DFT results

ordered Mg0.5Zn0.5S (space group No. 156), +3% axial strain in the [1-100] direction by PBEsol+U -> elastic strain energy 3.794 meV atom⁻¹, axial stress under uniaxial loading (tensile positive) 2.074 GPa
CsBrF6 (space group R-3m), +2.25% biaxial strain in the (11-20) plane by SG4 -> elastic strain energy -0.240 meV atom⁻¹, ⟨σ_∥⟩ (tension positive) 0.282 GPa
zinc-blende mercury(II) telluride, biaxial ε_∥ = -2.4%, (001) plane by PET-MAD-S 1.6+D3(BJ) (machine-learned potential) -> elastic strain energy 3.327 meV atom⁻¹, ⟨σ_∥⟩ (tension positive) -0.719 GPa
BiOsBa2O6 (space group No. 148), -0.75% axial strain in the [1-100] direction by hybrid DFT (HSE06) (remark: not the ground state; doubtful: the cells may differ in a second way, such as a distortion that only some of them made, so their differences needn't come from the stated change) -> elastic strain energy 0.084 meV atom⁻¹, axial stress under uniaxial loading (tensile positive) 0.489 GPa
digallium pentatelluride (space group No. 87), +2.4% biaxial strain parallel to (001), zero out-of-plane strain by PET-MAD-S 1.6 (machine-learned potential) -> elastic strain energy 4.064 meV atom⁻¹, ⟨σ_∥⟩ (tension positive) 0.765 GPa
Hf2CN4 (space group No. 164), -1% axial strain in the [0001] direction by DFT (PBEsol) -> elastic strain energy 1.099 meV atom⁻¹, axial stress under uniaxial loading (tensile positive) -2.724 GPa
HgRb2GeSe4 (space group No. 121), -1.5% biaxial strain parallel to (100), zero out-of-plane strain by rSCAN -> elastic strain energy 3.137 meV atom⁻¹, ⟨σ_∥⟩ (tension positive) -1.019 GPa
ordered Sn0.125Ge0.125Si0.75 (space group No. 6), [100], [001] shear strain component = +0.75% by GFN1-xTB (tight binding) -> elastic strain energy 0.115 meV atom⁻¹, shear stress 0.214 GPa
ZrTi2Sr3O9 (space group No. 164), biaxial ε_∥ = -2.4%, (0001) plane by PET-OMAD-S+D3(BJ) (machine-learned potential) -> elastic strain energy 14.82 meV atom⁻¹, ⟨σ_∥⟩ (tension positive) -8.268 GPa
YGaN2 (space group P-4m2), +1% uniaxial strain along [100], other dimensions held by DFT-LDA -> elastic strain energy 0.793 meV atom⁻¹, axial stress under uniaxial loading (tensile positive) 2.341 GPa
ScZnRhO4 (space group Imma), +1.5% biaxial strain in the (100) plane, other dimensions held by MACE-MPA-0 (machine-learned potential) -> elastic strain energy 5.410 meV atom⁻¹, ⟨σ_∥⟩ (tension positive) 4.742 GPa
tantalum monophosphide (space group No. 109), -3.6% [001] uniaxial strain, lateral dimensions fixed by PET-MAD-S 1.6 (machine-learned potential) -> elastic strain energy 16.61 meV atom⁻¹, axial stress under uniaxial loading (tensile positive) -10.10 GPa